Zr₅Ni₄Al (110) (space group P4/m) (a half layer of ZrAl termination above Zr) was studied in r²SCAN, where its electron work function equals 3.76 eV.
Within r2SCAN+U, the Fe–Mg antisite pair in MgFeF₄ (space group C2/c) (charge: 0) is found to have a swap energy ΔE_swap for two nearby atoms of 0.08 eV.